Formula & System & Theory & Remark & Core-level Hf 4f7/2 binding-energy shift (relative to the substrate's own line) [eV] \\
\hline
HfO₂(-111) (monoclinic, hydroxylated, 2.3 terminal OH nm⁻² + 2.3 bridging OH nm⁻²) & surface Hf atom (bonded to 6 O, and to C of the adsorbate; 1.6 Å below the adsorbate-free surface's top heavy atom) beside intact adsorbed hexafluorobutadiene, 0.76 nm⁻² coverage & HSE06 ΔSCF on r2SCAN+rVV10 geometries & its lab check passed, but had no case like this; a bond of the surface opens; less sure for a transition metal in a compound & -0.29 \\